Within Boltzmann equation in PET-OMat, on a structure that the potential relaxed and DFT didn't, Al3MoO6 in R3 (temperature: 300, grain: 20) is found to have a mean LTC at 300 K (phonon Boltzmann equation, machine-learned force field) of 11.85 W m-1 K-1, a MLIP-BTE lattice thermal conductivity κL in the best-conducting direction at 300 K of 12.11 W m-1 K-1, a lattice contribution to the thermal conductivity at 300 K, minimized over direction (Boltzmann equation, ML interatomic potential) of 11.34 W m-1 K-1, a lattice thermal conductivity anisotropy ratio κ_max/κ_min at 300 K (BTE, machine-learned potential) of 1.07, a direction-averaged LTC in the isotopically pure limit at 300 K (MLP-based phonon BTE) of 12.06 W m-1 K-1 and a MLIP-BTE average phonon linewidth normalized by frequency at 300 K of 1.32 %.

Within Boltzmann equation in PET-MAD, on a structure that the potential relaxed and DFT didn't, Ag2ZnSiO4 in P2_1/c (temperature: 300) is found to have a mean LTC at 300 K (phonon Boltzmann equation, machine-learned force field) of 0.81 W m-1 K-1, a MLIP-BTE lattice thermal conductivity κL in the best-conducting direction at 300 K of 1.02 W m-1 K-1, a lattice contribution to the thermal conductivity at 300 K, minimized over direction (Boltzmann equation, ML interatomic potential) of 0.67 W m-1 K-1, a lattice thermal conductivity anisotropy ratio κ_max/κ_min at 300 K (BTE, machine-learned potential) of 1.52, a direction-averaged LTC in the isotopically pure limit at 300 K (MLP-based phonon BTE) of 0.81 W m-1 K-1 and a MLIP-BTE average phonon linewidth normalized by frequency at 300 K of 7.19 %.

MgSc2O4 in Fd-3m (temperature: 300) was studied in Boltzmann equation in PET-MAD, on a structure that the potential relaxed and DFT didn't, where its mean LTC at 300 K (phonon Boltzmann equation, machine-learned force field) equals 23.21 W m-1 K-1, its MLIP-BTE lattice thermal conductivity κL in the best-conducting direction at 300 K equals 23.21 W m-1 K-1, its lattice contribution to the thermal conductivity at 300 K, minimized over direction (Boltzmann equation, ML interatomic potential) equals 23.21 W m-1 K-1, its lattice thermal conductivity anisotropy ratio κ_max/κ_min at 300 K (BTE, machine-learned potential) equals 1.00, its direction-averaged LTC in the isotopically pure limit at 300 K (MLP-based phonon BTE) equals 23.39 W m-1 K-1 and its MLIP-BTE average phonon linewidth normalized by frequency at 300 K equals 1.03 %.

Within Boltzmann equation in PET-MAD, on a structure that the potential relaxed and DFT didn't, BeGa2O4 in P2_1/m (temperature: 300) is found to have a mean LTC at 300 K (phonon Boltzmann equation, machine-learned force field) of 19.06 W m-1 K-1, a MLIP-BTE lattice thermal conductivity κL in the best-conducting direction at 300 K of 32.15 W m-1 K-1, a lattice contribution to the thermal conductivity at 300 K, minimized over direction (Boltzmann equation, ML interatomic potential) of 11.15 W m-1 K-1, a lattice thermal conductivity anisotropy ratio κ_max/κ_min at 300 K (BTE, machine-learned potential) of 2.88, a direction-averaged LTC in the isotopically pure limit at 300 K (MLP-based phonon BTE) of 19.33 W m-1 K-1 and a MLIP-BTE average phonon linewidth normalized by frequency at 300 K of 0.92 %.

SiB2O5 in P3_121 (temperature: 300) was studied in Boltzmann equation in PET-MAD, on a structure that the potential relaxed and DFT didn't, where its mean LTC at 300 K (phonon Boltzmann equation, machine-learned force field) equals 4.19 W m-1 K-1, its MLIP-BTE lattice thermal conductivity κL in the best-conducting direction at 300 K equals 4.88 W m-1 K-1, its lattice contribution to the thermal conductivity at 300 K, minimized over direction (Boltzmann equation, ML interatomic potential) equals 2.82 W m-1 K-1, its lattice thermal conductivity anisotropy ratio κ_max/κ_min at 300 K (BTE, machine-learned potential) equals 1.73, its direction-averaged LTC in the isotopically pure limit at 300 K (MLP-based phonon BTE) equals 4.29 W m-1 K-1 and its MLIP-BTE average phonon linewidth normalized by frequency at 300 K equals 1.49 %.

Within Boltzmann equation in PET-MAD, on a structure that the potential relaxed and DFT didn't, CsBaYWO6 in F-43m (temperature: 300) is found to have a mean LTC at 300 K (phonon Boltzmann equation, machine-learned force field) of 3.20 W m-1 K-1, a MLIP-BTE lattice thermal conductivity κL in the best-conducting direction at 300 K of 3.20 W m-1 K-1, a lattice contribution to the thermal conductivity at 300 K, minimized over direction (Boltzmann equation, ML interatomic potential) of 3.20 W m-1 K-1, a lattice thermal conductivity anisotropy ratio κ_max/κ_min at 300 K (BTE, machine-learned potential) of 1.00, a direction-averaged LTC in the isotopically pure limit at 300 K (MLP-based phonon BTE) of 3.21 W m-1 K-1 and a MLIP-BTE average phonon linewidth normalized by frequency at 300 K of 2.48 %.

Within Boltzmann equation in PET-MAD, on a structure that the potential relaxed and DFT didn't, barium metasilicate in C2/c (temperature: 300) is found to have a mean LTC at 300 K (phonon Boltzmann equation, machine-learned force field) of 2.50 W m-1 K-1, a MLIP-BTE lattice thermal conductivity κL in the best-conducting direction at 300 K of 3.06 W m-1 K-1, a lattice contribution to the thermal conductivity at 300 K, minimized over direction (Boltzmann equation, ML interatomic potential) of 2.19 W m-1 K-1, a lattice thermal conductivity anisotropy ratio κ_max/κ_min at 300 K (BTE, machine-learned potential) of 1.39, a direction-averaged LTC in the isotopically pure limit at 300 K (MLP-based phonon BTE) of 2.50 W m-1 K-1 and a MLIP-BTE average phonon linewidth normalized by frequency at 300 K of 2.06 %.

BePd4S5 in I-4m2 (temperature: 300) was studied in Boltzmann equation in PET-MAD, on a structure that the potential relaxed and DFT didn't, where its mean LTC at 300 K (phonon Boltzmann equation, machine-learned force field) equals 28.63 W m-1 K-1, its MLIP-BTE lattice thermal conductivity κL in the best-conducting direction at 300 K equals 36.71 W m-1 K-1, its lattice contribution to the thermal conductivity at 300 K, minimized over direction (Boltzmann equation, ML interatomic potential) equals 12.48 W m-1 K-1, its lattice thermal conductivity anisotropy ratio κ_max/κ_min at 300 K (BTE, machine-learned potential) equals 2.94, its direction-averaged LTC in the isotopically pure limit at 300 K (MLP-based phonon BTE) equals 31.69 W m-1 K-1 and its MLIP-BTE average phonon linewidth normalized by frequency at 300 K equals 0.40 %.

PbAl2Si2O8 in C2/c (temperature: 300) was studied in Boltzmann equation in PET-MAD, on a structure that the potential relaxed and DFT didn't, where its mean LTC at 300 K (phonon Boltzmann equation, machine-learned force field) equals 1.26 W m-1 K-1, its MLIP-BTE lattice thermal conductivity κL in the best-conducting direction at 300 K equals 1.51 W m-1 K-1, its lattice contribution to the thermal conductivity at 300 K, minimized over direction (Boltzmann equation, ML interatomic potential) equals 1.10 W m-1 K-1, its lattice thermal conductivity anisotropy ratio κ_max/κ_min at 300 K (BTE, machine-learned potential) equals 1.38, its direction-averaged LTC in the isotopically pure limit at 300 K (MLP-based phonon BTE) equals 1.26 W m-1 K-1 and its MLIP-BTE average phonon linewidth normalized by frequency at 300 K equals 4.89 %.

Within Boltzmann equation in PET-MAD, on a structure that the potential relaxed and DFT didn't, Cs2KCdGaSe4 in P2_12_12_1 (temperature: 300) is found to have a mean LTC at 300 K (phonon Boltzmann equation, machine-learned force field) of 0.33 W m-1 K-1, a MLIP-BTE lattice thermal conductivity κL in the best-conducting direction at 300 K of 0.37 W m-1 K-1, a lattice contribution to the thermal conductivity at 300 K, minimized over direction (Boltzmann equation, ML interatomic potential) of 0.27 W m-1 K-1, a lattice thermal conductivity anisotropy ratio κ_max/κ_min at 300 K (BTE, machine-learned potential) of 1.36, a direction-averaged LTC in the isotopically pure limit at 300 K (MLP-based phonon BTE) of 0.33 W m-1 K-1 and a MLIP-BTE average phonon linewidth normalized by frequency at 300 K of 4.37 %.

Within Boltzmann equation in PET-OMat, on a structure that the potential relaxed and DFT didn't, Ag2BiNi2V2AsO12 in I4_1/acd (temperature: 300) is found to have a mean LTC at 300 K (phonon Boltzmann equation, machine-learned force field) of 1.01 W m-1 K-1, a MLIP-BTE lattice thermal conductivity κL in the best-conducting direction at 300 K of 1.05 W m-1 K-1, a lattice contribution to the thermal conductivity at 300 K, minimized over direction (Boltzmann equation, ML interatomic potential) of 0.93 W m-1 K-1, a lattice thermal conductivity anisotropy ratio κ_max/κ_min at 300 K (BTE, machine-learned potential) of 1.12, a direction-averaged LTC in the isotopically pure limit at 300 K (MLP-based phonon BTE) of 1.01 W m-1 K-1 and a MLIP-BTE average phonon linewidth normalized by frequency at 300 K of 5.20 %.

CuBe6BTe8 in P-42m (temperature: 300) was studied in Boltzmann equation in PET-MAD, on a structure that the potential relaxed and DFT didn't, where its mean LTC at 300 K (phonon Boltzmann equation, machine-learned force field) equals 24.13 W m-1 K-1, its MLIP-BTE lattice thermal conductivity κL in the best-conducting direction at 300 K equals 25.57 W m-1 K-1, its lattice contribution to the thermal conductivity at 300 K, minimized over direction (Boltzmann equation, ML interatomic potential) equals 21.25 W m-1 K-1, its lattice thermal conductivity anisotropy ratio κ_max/κ_min at 300 K (BTE, machine-learned potential) equals 1.20, its direction-averaged LTC in the isotopically pure limit at 300 K (MLP-based phonon BTE) equals 27.37 W m-1 K-1 and its MLIP-BTE average phonon linewidth normalized by frequency at 300 K equals 0.40 %.

Be7SiN6 in C222 (temperature: 300) was studied in Boltzmann equation in PET-MAD, on a structure that the potential relaxed and DFT didn't, where its mean LTC at 300 K (phonon Boltzmann equation, machine-learned force field) equals 54.57 W m-1 K-1, its MLIP-BTE lattice thermal conductivity κL in the best-conducting direction at 300 K equals 62.54 W m-1 K-1, its lattice contribution to the thermal conductivity at 300 K, minimized over direction (Boltzmann equation, ML interatomic potential) equals 46.89 W m-1 K-1, its lattice thermal conductivity anisotropy ratio κ_max/κ_min at 300 K (BTE, machine-learned potential) equals 1.33, its direction-averaged LTC in the isotopically pure limit at 300 K (MLP-based phonon BTE) equals 55.01 W m-1 K-1 and its MLIP-BTE average phonon linewidth normalized by frequency at 300 K equals 0.47 %.

Cs3BiTe3 in P213 (temperature: 300) was studied in Boltzmann equation in PET-MAD, on a structure that the potential relaxed and DFT didn't, where its mean LTC at 300 K (phonon Boltzmann equation, machine-learned force field) equals 0.15 W m-1 K-1, its MLIP-BTE lattice thermal conductivity κL in the best-conducting direction at 300 K equals 0.15 W m-1 K-1, its lattice contribution to the thermal conductivity at 300 K, minimized over direction (Boltzmann equation, ML interatomic potential) equals 0.15 W m-1 K-1, its lattice thermal conductivity anisotropy ratio κ_max/κ_min at 300 K (BTE, machine-learned potential) equals 1.00, its direction-averaged LTC in the isotopically pure limit at 300 K (MLP-based phonon BTE) equals 0.15 W m-1 K-1 and its MLIP-BTE average phonon linewidth normalized by frequency at 300 K equals 6.37 %.

Within Boltzmann equation in PET-MAD, on a structure that the potential relaxed and DFT didn't, CsCuO in I4_1/acd (temperature: 300) is found to have a mean LTC at 300 K (phonon Boltzmann equation, machine-learned force field) of 0.61 W m-1 K-1, a MLIP-BTE lattice thermal conductivity κL in the best-conducting direction at 300 K of 0.75 W m-1 K-1, a lattice contribution to the thermal conductivity at 300 K, minimized over direction (Boltzmann equation, ML interatomic potential) of 0.54 W m-1 K-1, a lattice thermal conductivity anisotropy ratio κ_max/κ_min at 300 K (BTE, machine-learned potential) of 1.37, a direction-averaged LTC in the isotopically pure limit at 300 K (MLP-based phonon BTE) of 0.61 W m-1 K-1 and a MLIP-BTE average phonon linewidth normalized by frequency at 300 K of 5.77 %.

Within Boltzmann equation in PET-MAD, on a structure that the potential relaxed and DFT didn't, CaPd3O4 in Pm-3n (temperature: 300) is found to have a mean LTC at 300 K (phonon Boltzmann equation, machine-learned force field) of 11.14 W m-1 K-1, a MLIP-BTE lattice thermal conductivity κL in the best-conducting direction at 300 K of 11.14 W m-1 K-1, a lattice contribution to the thermal conductivity at 300 K, minimized over direction (Boltzmann equation, ML interatomic potential) of 11.14 W m-1 K-1, a lattice thermal conductivity anisotropy ratio κ_max/κ_min at 300 K (BTE, machine-learned potential) of 1.00, a direction-averaged LTC in the isotopically pure limit at 300 K (MLP-based phonon BTE) of 11.64 W m-1 K-1 and a MLIP-BTE average phonon linewidth normalized by frequency at 300 K of 1.60 %.

Within Boltzmann equation in PET-MAD, on a structure that the potential relaxed and DFT didn't, LiCu2TaTe4 in P-42m (temperature: 300) is found to have a mean LTC at 300 K (phonon Boltzmann equation, machine-learned force field) of 4.86 W m-1 K-1, a MLIP-BTE lattice thermal conductivity κL in the best-conducting direction at 300 K of 6.57 W m-1 K-1, a lattice contribution to the thermal conductivity at 300 K, minimized over direction (Boltzmann equation, ML interatomic potential) of 1.44 W m-1 K-1, a lattice thermal conductivity anisotropy ratio κ_max/κ_min at 300 K (BTE, machine-learned potential) of 4.57, a direction-averaged LTC in the isotopically pure limit at 300 K (MLP-based phonon BTE) of 4.92 W m-1 K-1 and a MLIP-BTE average phonon linewidth normalized by frequency at 300 K of 2.06 %.

Within Boltzmann equation in PET-MAD, on a structure that the potential relaxed and DFT didn't, PbTeO3 in P41 (temperature: 300) is found to have a mean LTC at 300 K (phonon Boltzmann equation, machine-learned force field) of 0.65 W m-1 K-1, a MLIP-BTE lattice thermal conductivity κL in the best-conducting direction at 300 K of 0.66 W m-1 K-1, a lattice contribution to the thermal conductivity at 300 K, minimized over direction (Boltzmann equation, ML interatomic potential) of 0.65 W m-1 K-1, a lattice thermal conductivity anisotropy ratio κ_max/κ_min at 300 K (BTE, machine-learned potential) of 1.01, a direction-averaged LTC in the isotopically pure limit at 300 K (MLP-based phonon BTE) of 0.65 W m-1 K-1 and a MLIP-BTE average phonon linewidth normalized by frequency at 300 K of 7.89 %.

Ba3ScAs3 in Cmce (temperature: 300) was studied in Boltzmann equation in PET-MAD, on a structure that the potential relaxed and DFT didn't, where its mean LTC at 300 K (phonon Boltzmann equation, machine-learned force field) equals 0.89 W m-1 K-1, its MLIP-BTE lattice thermal conductivity κL in the best-conducting direction at 300 K equals 1.00 W m-1 K-1, its lattice contribution to the thermal conductivity at 300 K, minimized over direction (Boltzmann equation, ML interatomic potential) equals 0.83 W m-1 K-1, its lattice thermal conductivity anisotropy ratio κ_max/κ_min at 300 K (BTE, machine-learned potential) equals 1.20, its direction-averaged LTC in the isotopically pure limit at 300 K (MLP-based phonon BTE) equals 0.89 W m-1 K-1 and its MLIP-BTE average phonon linewidth normalized by frequency at 300 K equals 2.64 %.

Within Boltzmann equation in PET-MAD, on a structure that the potential relaxed and DFT didn't, Cu2MoO4 in Pbcn (temperature: 300) is found to have a mean LTC at 300 K (phonon Boltzmann equation, machine-learned force field) of 2.75 W m-1 K-1, a MLIP-BTE lattice thermal conductivity κL in the best-conducting direction at 300 K of 4.11 W m-1 K-1, a lattice contribution to the thermal conductivity at 300 K, minimized over direction (Boltzmann equation, ML interatomic potential) of 1.41 W m-1 K-1, a lattice thermal conductivity anisotropy ratio κ_max/κ_min at 300 K (BTE, machine-learned potential) of 2.91, a direction-averaged LTC in the isotopically pure limit at 300 K (MLP-based phonon BTE) of 2.78 W m-1 K-1 and a MLIP-BTE average phonon linewidth normalized by frequency at 300 K of 3.05 %.

Within Boltzmann equation in PET-MAD, on a structure that the potential relaxed and DFT didn't, Mg3Zn5O8 in Pmc2_1 (temperature: 300) is found to have a mean LTC at 300 K (phonon Boltzmann equation, machine-learned force field) of 24.00 W m-1 K-1, a MLIP-BTE lattice thermal conductivity κL in the best-conducting direction at 300 K of 29.06 W m-1 K-1, a lattice contribution to the thermal conductivity at 300 K, minimized over direction (Boltzmann equation, ML interatomic potential) of 14.08 W m-1 K-1, a direction-averaged LTC in the isotopically pure limit at 300 K (MLP-based phonon BTE) of 26.18 W m-1 K-1, a MLIP-BTE average phonon linewidth normalized by frequency at 300 K of 0.65 % and a relative weight of the four-phonon channel in the scattering of phonons that carry heat, from MLIP-based Boltzmann transport at 300 K of 8.9 %.

Within Boltzmann equation in PET-OMat, on a structure that the potential relaxed and DFT didn't, NiAs2O6 in P-31m (temperature: 300) is found to have a mean LTC at 300 K (phonon Boltzmann equation, machine-learned force field) of 16.31 W m-1 K-1, a MLIP-BTE lattice thermal conductivity κL in the best-conducting direction at 300 K of 18.95 W m-1 K-1, a lattice contribution to the thermal conductivity at 300 K, minimized over direction (Boltzmann equation, ML interatomic potential) of 11.03 W m-1 K-1, a lattice thermal conductivity anisotropy ratio κ_max/κ_min at 300 K (BTE, machine-learned potential) of 1.72, a direction-averaged LTC in the isotopically pure limit at 300 K (MLP-based phonon BTE) of 16.45 W m-1 K-1 and a MLIP-BTE average phonon linewidth normalized by frequency at 300 K of 1.05 %.

Within Boltzmann equation in PET-MAD, on a structure that the potential relaxed and DFT didn't, Cs4Tl2Ti2O7 in P2_1/c (temperature: 300) is found to have a mean LTC at 300 K (phonon Boltzmann equation, machine-learned force field) of 0.44 W m-1 K-1, a MLIP-BTE lattice thermal conductivity κL in the best-conducting direction at 300 K of 0.49 W m-1 K-1, a lattice contribution to the thermal conductivity at 300 K, minimized over direction (Boltzmann equation, ML interatomic potential) of 0.34 W m-1 K-1, a lattice thermal conductivity anisotropy ratio κ_max/κ_min at 300 K (BTE, machine-learned potential) of 1.45, a direction-averaged LTC in the isotopically pure limit at 300 K (MLP-based phonon BTE) of 0.44 W m-1 K-1 and a MLIP-BTE average phonon linewidth normalized by frequency at 300 K of 7.71 %.

Within Boltzmann equation in PET-MAD, on a structure that the potential relaxed and DFT didn't, MgZnTeSe in R3m (temperature: 300) is found to have a mean LTC at 300 K (phonon Boltzmann equation, machine-learned force field) of 15.10 W m-1 K-1, a MLIP-BTE lattice thermal conductivity κL in the best-conducting direction at 300 K of 16.32 W m-1 K-1, a lattice contribution to the thermal conductivity at 300 K, minimized over direction (Boltzmann equation, ML interatomic potential) of 12.67 W m-1 K-1, a lattice thermal conductivity anisotropy ratio κ_max/κ_min at 300 K (BTE, machine-learned potential) of 1.29, a direction-averaged LTC in the isotopically pure limit at 300 K (MLP-based phonon BTE) of 15.96 W m-1 K-1 and a MLIP-BTE average phonon linewidth normalized by frequency at 300 K of 0.77 %.